Calculated properties

CaCu2GeS4 (space group I-42m) by r2SCAN => electron mass (in the ab plane) 0.66 m_e, electron mass (along c) 0.61 m_e
C12H18O7 (space group P-1) by r²SCAN+rVV10 => formation energy -0.46 eV per atom
TaIBr3 (space group Immm) by r²SCAN+rVV10 => distance to the next valence band 0.20 eV
MgCoSi2O6 (space group Pbca) by r²SCAN+U => energy above hull 0.0 meV/atom, density 3.72 g/cm³
Rb3ZrF7 (space group Cm) by r²SCAN shifted to the HSE06 gap => refractive index at long wavelengths 1.43, electronic permittivity 2.05, refractive index at 589 nm 1.44, birefringence at long wavelengths 0.002, birefringence at 589 nm 0.002, Abbe number 87 [expt.: Rb3ZrF7 (phase not stated): refractive index 1.424 (at 589 nm)]
LaAgSnTe3 (space group Cmcm) by r²SCAN+rVV10 shifted to the HSE06 gap => refractive index at 589 nm (along a) 5.54, refractive index at 589 nm (along b) 4.83, refractive index at 589 nm (along c) 4.36
Sc2Mg2PtAuZn2 (space group P-4m2) by r2SCAN => shear modulus 41.2 GPa, Young's modulus 108 GPa, Poisson ratio 0.31, density 7.89 g/cm³, hydrostatic bulk modulus 97.4 GPa, universal anisotropy index 1.9
FeCo4Ir15 (space group P4/mmm) by r2SCAN => states at the Fermi level 0.89 per eV per atom